r2SCAN+rVV10 predicts that NbI3 (space group Cc) has an E_form of -0.6 eV atom⁻¹.
r2SCAN+rVV10 gives SBr4Cl2 (space group P1) a magnetic moment of 0.0 μB per atom.